Within r²SCAN, P on In's site next to P on In's site in zinc-blende InP in F-43m (charge -2, C1 symmetry, local vibrational mode: the 10th highest of 10 found about its light atoms, shared by the defect's P and P, in a phonon gap) (remark: further local modes may be missing) is found to have a displacement angle θ relative to ⟨110⟩ (one P of the two in the defect) of 17 deg. A defect pair of a silicon substitutional on gallium and a silicon substitutional on gallium in zinc-blende GaP in F-43m (charge +1, C2v symmetry, local vibrational mode: the 2nd highest of 6, shared by the defect's Si and Si) was studied in r²SCAN, where its displacement angle θ relative to ⟨110⟩ (one Si of the two in the defect) equals 6 deg.